Calculated properties

monoclinic ZrO2 in P21/c, C on O's site next to Ti on Zr's site, charge +1, spin 1/2, on the O site with 3 Zr at a mean 2.09 Å, about C1 symmetry, nucleus: Zr with 6 O at 2.04 to 2.28 Å and 1 C at 2.39 Å, 2.39 Å from the atom with the most spin / DD-PBE0 on HSE06 geometries (remark: hardly checked against measurements for such a metal; this charge is never the stable one; the isotropic part is numerically unsure by about 3 MHz; the isotropic part lacks core polarization) / ⁹¹Zr isotropic hyperfine coupling constant -11.5 MHz